Calculated properties

magnesium oxide, nitrogen at the oxygen position neighboring titanium at the magnesium position, charge -1, spin 1, about C2 symmetry, nucleus: Ti with 1 N at 2.08 Å and 5 O at 2.19 to 2.20 Å, part of the defect and with the most spin
functional: DD-PBE0 on HSE06 geometries
remark: not checked against measurements
nuclear quadrupole coupling constant C_Q of ⁴⁷Ti: 34.1 MHz

rutile titanium dioxide in P42/mnm, iron at the titanium position, charge -1, spin 5/2, about D2h symmetry, nucleus: Ti with 6 O at 1.90 to 2.05 Å, 3.51 Å from the atom with the most spin, mean of 4 alike
functional: PBEsol on HSE06 geometries
remark: not checked against measurements
nuclear quadrupole coupling constant C_Q of ⁴⁷Ti: -12.7 MHz

monoclinic gallium oxide, lithium at the gallium position neighboring titanium at the gallium position, charge 0, spin 1/2, on the Ga site with 4 O at a mean 1.84 Å and the Ga site with 6 O at a mean 2.00 Å, about C1 symmetry, nucleus: Ti with 6 O at 1.75 to 2.21 Å, part of the defect, 4.52 Å from the atom with the most spin
functional: r2SCAN on HSE06 geometries
remark: not checked against measurements
nuclear quadrupole coupling constant C_Q of ⁴⁷Ti: -35.3 MHz

hafnon (hafnium silicate), aluminum at the silicon position neighboring titanium at the hafnium position, charge +1, spin 1, about C1 symmetry, nucleus: Ti with 8 O at 1.94 to 2.35 Å, part of the defect, 4.49 Å from the atom with the most spin
functional: HSE06
remark: not checked against measurements; the sign means little, as η is near 1
nuclear quadrupole coupling constant C_Q of ⁴⁷Ti: -37.3 MHz
EFG asymmetry parameter η: 0.95

monoclinic HfO2 in P21/c, Lu on Hf's site next to Ti on Hf's site, charge +2, spin 3/2, about C1 symmetry, nucleus: Ti with 7 O at 1.83 to 2.21 Å, part of the defect, 2.12 Å from the atom with the most spin
functional: r2SCAN on HSE06 geometries
remark: not checked against measurements
nuclear quadrupole coupling constant C_Q of ⁴⁷Ti: -33.8 MHz